First-principles data

compound, symmetry, method, calculated minimum direct energy gap [eV]
GaBiO₃, Pcca, HSE06, 3.17